DFT results

With r2SCAN+rVV10, we obtain for C₁₀H₈F₆N₈O (Cc, no. 9) a H–N nearest-neighbor distance of 1.01 Å, a C–H nearest-neighbor distance of 1.08 Å, a C–O nearest-neighbor distance of 1.23 Å, a C–N nearest-neighbor distance of 1.31 Å, a C–F nearest-neighbor distance of 1.33 Å and a minimum N–N interatomic distance of 1.36 Å.
With r2SCAN+rVV10, we obtain for CuC₁₂N₄H₈Br₂ (P1̄, no. 2) an opposite-spin valence band edge below the VBM of 0.51 eV and an opposite-spin CBM relative to the overall CBM of 0.96 eV.
Calculations on RbKTcBr₆ (P3̄1c, no. 163) with r2SCAN+rVV10 shifted to the HSE06 gap yield a refractive index perpendicular to the c axis at 589 nm of 2.02 and an index of refraction for c-polarized light (589 nm) of 2.07.
Calculations on Y₁₂SnSi₄S₂₈ (P1, no. 1) with HSE yield a calculated VBM–CBM gap of 2.6 eV.